DFT results

r2SCAN+rVV10 run on CuNiO2 (C2/m) (remark: doubtful) finished: volume = 9 Å³ per atom
DFT (PBEsol) run on As1 Cd2 Ge2 P3 (C2, no. 5), [100] axis strained uniaxially by -2% finished: theoretical smallest direct gap = 0.524 eV